Simulation summary

Task: estimate the HSE06 on r²SCAN+rVV10 geometries result for a free-standing (001) slab of nonpolar orthorhombic (Pbcn) Hf₀.₅Zr₀.₅O₂ with 4 cation layers (indices defined for lattice constants 5.0, 5.7, 5.2 Å, hafnium and zirconium occupying alternate planes, nothing adsorbed) (remark: not checked against measurements; it may have no barrier to the lower form; only metastable).
Answer: surface energy per unit area (mean of both faces) 1.57 J m-2, total energy relative to the bulk m-phase (P21/c) 774.4 meV per cation and magnitude of the vacuum-level step across the film 0.00 eV